trigonal Ir3Si2 (P-3m1)
functional: r²SCAN
formation enthalpy: -0.69 eV per atom

monoclinic Hf6C5 (C2/m), point defect He_i
functional: r²SCAN
binding energy E_b of one inserted He atom: -2.80 eV
excess volume of the cell with one added He atom over the pristine cell: 4.2 Å3
change in total magnetic moment of the cell on adding one He atom: 0.00 μ_B

orthorhombic RhSc3O (Cmcm), point defect He_i
functional: r²SCAN
change in total magnetic moment of the cell on adding one He atom: 0.00 μ_B

monoclinic AuBiO2 (C2/c)
functional: r²SCAN
low-frequency dielectric constant: 12.4